Simulation summary

At the r2SCAN on HSE06 geometries level, H_i–Se_As in GaAs (charge +1, spin 1/2, about C3v symmetry, nucleus: As with 4 Ga at 2.42 to 2.46 Å, 3.63 Å from the atom with the most spin, mean of 3 alike) (remark: this charge is never the stable one) shows a quadrupole coupling constant e²qQ/h of ⁷⁵As of 13.4 MHz and a local spin population from Voronoi analysis of 0.007 electrons.